DFT results

With ωB97M-V/SMD//B3LYP-D4 with 12 explicit outer waters plus a DLPNO-CCSD(T) correction found without them, we obtain for the aqueous equilibrium [Pt(H2O)4]²⁺ + C3H4N2 ⇌ [Pt(C3H4N2)(H2O)3]²⁺ + H2O (ligand, in any protonation state: pyrazole) (remark: the same calculation in ωB97M-V/SMD missed its lab check; the method's mean absolute error on like measurements is 2.3 log units) a common logarithm of the equilibrium binding constant at 25 °C of 12.6.
With ωB97X-D3(BJ), we obtain for gaseous GaI2⁺ (singlet, cation of: gallium diiodide) an E_ZPE of 0.047 eV.
Calculations on the aqueous reaction HF + Ge(SiH3)3(OSiH3) → GeF(SiH3)2(OSiH3) + SiH4 (undissociated molecules at 1 mol/L in pure water, no explicit solvent) with DLPNO-CCSD(T)/CBS//B3LYP-D4 plus ωB97M-V/SMD solvation (remark: checked against only a few measurements; the continuum hydrates HF too weakly) yield a ΔG of reaction (25 °C) of -43.5 kJ/mol.
Calculations on wurtzite-type Al₀.₆₇Sc₀.₃₃N doped with calcium on 4.17% of the cation sites and oxygen on 4.17% of the anion sites (stress-free, one Al₃₀Sc₁₆Ca₂N₄₆O₂ SQS, homogeneous ferroelectric reversal along the path through the layered-hexagonal nonpolar reference) with r2SCAN+rVV10 yield a volume per cation at the transition state of 22.40 Å^3, a c/a ratio at the saddle point of 1.278 and a calculated band-gap energy (at the transition state) of 2.02 eV.
With PBEsol on r2SCAN geometries, we obtain for Ag solute in Ta₂N (space group P3̄1m, No. 162) (rich limits from the elemental reference phases or the onset of spontaneous vacancy formation, neglecting secondary compound phases) (remark: not checked against measurements) a Q_int (equilibrium, Ta-rich, from the most stable site) of 5.64 eV and a Q_int (equilibrium, N-rich, from the most stable site) of 7.23 eV.
With r2SCAN+rVV10, we obtain for the reaction NH3(g) → NH2* + H* (dissociative adsorption; NH2 goes to the Al adatom and H to the N rest atom) at an adatom and the nearest rest atom (bare Al and bare N) on AlN(0001̄)-(2×2)-Al_ad, clean surface (1.00 nm² slab cell) a bond distance of the new N-Al bond in the product state of 1.79 Å and a bond distance of the new H-N bond in the product state of 1.02 Å.
With r2SCAN+rVV10//rev-vdW-DF2, we obtain for the dissociation of adsorbed AlH₂(Me-amd) into adsorbed AlH₂ and adsorbed Me-amd on Al/Sc-terminated Al₃Sc(111) (Me-amd: N,N'-dimethylacetamidinate) (remark: this method puts whole depositions too far uphill) a surface reaction energy ΔE, each adsorbate in its own cell of -0.43 eV.
Calculations on aqueous-phase Si–N bond cleavage by H2O in the silicon nitride model cluster Si(NHSiH₃)(OH)₂-NHSiH₃ (associative route in pure H₂O, 3 explicit waters in addition to the reactants) with ωB97M-V/SMD//B3LYP-D4 (remark: this method missed its lab check; the change with temperature is unreliable; ωB97M-V's Si-N barriers are far below those from measured etch rates) yield a largest free energy barrier at 80 °C measured from the reactants or any preceding minimum of 105.7 kJ/mol, a log10 k (Eyring, per bond, k in s⁻¹, 80 °C, pure water) of -2.8, a largest free energy barrier at 160 °C measured from the reactants or any preceding minimum of 123.3 kJ/mol and a log10 k (Eyring, per bond, k in s⁻¹, 160 °C, pure water) of -1.9.
With rev-vdW-DF2, we obtain for an ordered monolayer of the thiol C11H24OS (R-SH → RS* + ½ H2, R = 11-hydroxyundecyl) on bare Cu(100) surface (grafting density 3.94 molecules/nm², 1 per simulation cell) (remark: this kind of calculation missed its lab check; without the metal adatoms that real thiolates bind) a ML thickness (top atom of uncoated substrate to top atom of film, leaving out H) of 11.8 Å.
Calculations on cubic rocksalt (B1) Al₀.₇₅Sc₀.₂₅N doped with germanium on 6.25% of the cation sites, charge-balanced by vacancies on 2.08% of the cation sites (zero pressure, one Al₃₂Sc₁₂Ge₃N₄₈ SQS) with r2SCAN+rVV10 yield an effective coordination number (ECN) of Al of 5.8, a mean bond distance of Al to its bonded neighbours of 2.055 Å, an effective coordination number (ECN) of Sc of 5.9, a mean bond distance of Sc to its bonded neighbours of 2.155 Å, an effective coordination number (ECN) of Ge of 5.6 and a mean bond distance of Ge to its bonded neighbours of 2.016 Å.
With HSE06 ΔSCF on r2SCAN+rVV10 geometries, we obtain for a surface Ga atom (bonded to 3 N, and to C of the adsorbate; 0.2 Å above the adsorbate-free surface's top heavy atom) beside reacted SiMe3Cl (split into C2H6ClSi (on Ga and N) and CH3 (on Ga)) on bare GaN(101̄0) surface (surface coverage 1.01 nm⁻²) (remark: its lab check passed, but had no case like this; its calibration, in a metal, may not carry over; other products may be lower) a Ga 2p3/2 core-electron binding energy (CEBE) from the adsorbate-free substrate's vacuum level on a scale anchored to one measured line of 1121.92 eV.
Calculations on the reaction Ru(Me-amd)2(CO)2* → Ru(Me-amd)(CO)2* + Me-amd* on Ru(10-11) (Me-amd: N,N'-dimethylacetamidinate) with harmonic transition-state theory on RPBE//rev-vdW-DF2 (remark: a lower path, on which other bonds change too, may exist) yield a log10 k_fwd (s⁻¹) at 200 °C of 11.5, a log10 k_fwd (s⁻¹) at 300 °C of 11.8, a log10 k_fwd (s⁻¹) at 400 °C of 12.0, a log10 of the site-normalized backward rate constant in s⁻¹ at unit coverages, 300 °C of -1.3 and a log10 of the reactive sticking coefficient at 300 °C of -1.7.